DFT results

* gas-phase dissociation RuMeCl3⁻ → RuCl3⁻ + CH3: ωB97M-V//ωB97X-D3(BJ) (remark: not checked against measurements; a ground state's spin is unsure) fragmentation energy at 0 K 1.56 eV
* gas-phase cleavage of the parent ion SiCl₂⁺ into the fragment ion SiCl⁺ and atomic Cl: ωB97M-V//ωB97X-D3(BJ) (remark: not checked against measurements) fragmentation energy at 0 K 2.04 eV